Computed values

r2SCAN+rVV10 run on Ta7Cr (R-3m), neutral B interstitial, 32-atom cell, Cr-rich finished: defect formation energy = -0.56 eV
HSE06 run on VZn2Ga (P4/mmm), neutral V-on-Zn antisite, 32-atom cell, from the pure elements (remark: doubtful: it includes the strain energy of another functional's geometry) finished: defect formation energy = 0.19 eV
r²SCAN run on (110) tetragonal ZrTiPdIn surface (P4mm, #99), 8.5 Å film finished: mean distance to the nearest neighbour = 2.756 Å, distance between the film's outermost nuclei = 6.857 Å, shortest distance between two atoms = 2.547 Å
BEEF-vdW run on (001) tetragonal Zr2Ge surface (P4/nmm, #129), 7.7 Å film finished: surface energy = 1.76 J/m2
HSE06 run on orthorhombic Rb3Li3ZnCd2S6 (F222, #22) finished: energy of mixing from RbLiCdS2 and RbLiZnS2 in the I-4m2 structure = -1.945 meV/atom
PBEsol run on tetragonal Hf2NbGe2 (P4/mbm, #127) finished: density of states within about 0.4 eV of the Fermi level = 0.485 states/eV per atom
WC run on InAl2Sb3 (Cc), (010) surface, 13.3 Å film finished: ionization energy = 4.66 eV
MACE-MPA-0+D3(BJ) (machine-learned potential) run on monoclinic GaAl7P3As5 (Pm, #6), neutral vacancy on the aluminum sublattice (VAl) (site 7 of 7), 32-atom cell, from the pure elements finished: defect formation energy = 3.67 eV
r²SCAN run on orthorhombic Co4PdNi (Amm2, #38) finished: net moment = 1.38 μB/atom
r2SCAN+rVV10 run on monoclinic Mn2FePtNiPd7 (Cm, #8) (remark: doubtful: it includes the strain energy of another functional's geometry) finished: energy of mixing from Mn2FePtNi8 and Mn2FePtPd8 in the Cm structure = 11.75 meV/atom
r2SCAN+rVV10 run on (100) tetragonal ScRuCoP2 surface (I-4m2, #119), 3.8 Å film finished: surface energy = 2.07 J/m2
r²SCAN run on rhombohedral Ta4TiC5 (R-3m, #166), vanadium-on-tantalum substitution (site 2 of 2), 1 in 16 finished: density of states within about 0.4 eV of the Fermi level = 0.312 states/eV per atom